Computed values

CaZnSn intermetallic, film, in (001) orientation,, thickness ≈ 8 Å, indices referred to the ordered cell, La substituted for the outermost Ca / HISS+SOC / calculated bandgap energy 0.00 eV
SiSO [I212121] / DD-RSH-CAM / calculated bandgap energy 6.06 eV
YbIn3 [Pm-3m], (111) surface, 13.2 Å film / LDA (remark: 4f levels left out) / calculated bandgap energy 0.00 eV
ordered Cs0.6Rb0.4I, film, in (100) orientation,, roughly 8 Å in thickness, a {211} face of the cubic parent, outermost cesium substituted with sodium / sX-LDA / calculated bandgap energy 4.17 eV
tetragonal NbMoN (niobium molybdenum nitride) [P4/nmm] / optB88-vdW / calculated bandgap energy 0.00 eV
Rb2InBiBr5Cl [P1] / HSE06 / calculated bandgap energy 2.37 eV
hexagonal Ni2Sn3 intermetallic [P63/mmc] / HSE06 / calculated bandgap energy 0.00 eV
Nb3WSe8 [Cm], sheet, 1 layer / HSE06+D3(BJ) / calculated bandgap energy 0.00 eV